When AlAsS4 (I-4) is calculated with TM, the enthalpy of formation is -0.49 eV per atom.

We ran r²SCAN+rVV10 on the titanium manganese oxide TiMn2O6 (P-31m) (remark: not the ground state) and found that its enthalpy of formation is -2.50 eV per atom.

We ran r²SCAN+D3(BJ) on ScY2Ga2N5 (R3m) and found that its enthalpy of formation is -1.20 eV per atom.

When cobalt monoboride (CoB) (Cmcm) is calculated with RPA@r²SCAN, the enthalpy of formation is -0.23 eV per atom.

We ran r²SCAN+rVV10 on the indium zinc rhodium oxide InZnRhO4 (Imma) and found that its enthalpy of formation is -1.48 eV per atom.

When V2MoS5Te (P3m1) is calculated with r²SCAN+rVV10, the enthalpy of formation is -0.96 eV per atom.

We ran r²SCAN on alpha-silver gallium oxide (R-3m) and found that its enthalpy of formation is -1.45 eV per atom.

We ran HSE06 on the niobium aluminum nitride NbAlN2 (P3m1) and found that its enthalpy of formation is -0.89 eV per atom.

We ran PBEsol on the manganese hafnium fluoride MnHfF6 (P-1) and found that its enthalpy of formation is -3.21 eV per atom.

When In3PAsSb (C2221) is calculated with PBEsol, the enthalpy of formation is -0.14 eV per atom.

When Ta2Ru3C2N3 (P3m1) is calculated with HSE06 (remark: doubtful: it includes the strain energy of another functional's geometry), the enthalpy of formation is 0.14 eV per atom.

When the tungsten tantalum carbide WTa3C4 (Amm2) is calculated with HSE06, the enthalpy of formation is 0.02 eV per atom.

We ran optPBE-vdW on Hf2TaAu (P4/mmm) and found that its enthalpy of formation is -0.26 eV per atom.

When the zirconium indium boride Zr2InB2 (Cmmm) is calculated with PET-MAD-S 1.6 (machine-learned potential) (remark: doubtful: it relaxed to a cell whose proportions differ from the given one's by over 8%), the enthalpy of formation is -0.75 eV per atom.

We ran PET-MAD-S 1.6 (machine-learned potential) on CsYTe2 (P63/mmc) and found that its enthalpy of formation is -1.70 eV per atom.

We ran RPA@r²SCAN on Mo2RuNi intermetallic (P4/mmm) and found that its enthalpy of formation is 0.01 eV per atom.

When In2Al4P3As3 (P3m1) is calculated with MACE-MPA-0 (machine-learned potential), the enthalpy of formation is -0.42 eV per atom.

We ran LDA on MgScHf2N (P4/mmm) and found that its enthalpy of formation is -0.90 eV per atom.

We ran WC on Mg2AgInSe4 (Cm) and found that its enthalpy of formation is -0.79 eV per atom.

We ran r²SCAN on the chromium gallium boride Cr2GaB (P63/mmc) and found that its enthalpy of formation is 0.04 eV per atom.

We ran N12 on In4As2NP (Cm) and found that its enthalpy of formation is 0.06 eV per atom.

We ran PBEsol on Hf2WB2 (P4/mbm) and found that its enthalpy of formation is -0.61 eV per atom.

When LaRh2B2C (I4/mmm) is calculated with r²SCAN+rVV10, the enthalpy of formation is -0.68 eV per atom.

We ran r²SCAN+D3(BJ) on Sc6In3PN2 (C2/m) and found that its enthalpy of formation is -1.27 eV per atom.